Calculated properties

* KGaTi2O6 [C2/c, no. 15]: r²SCAN ΔE(VB1–VB2) 0.00 eV
* PON [Cc, no. 9]: r²SCAN ΔE(VB1–VB2) 0.07 eV
* TlPd2Se3 [P-3m1, no. 164]: r²SCAN ΔE(VB1–VB2) 0.63 eV
* CsTlRuCl6 [P312, no. 149]: r²SCAN+rVV10 ΔE(VB1–VB2) 0.01 eV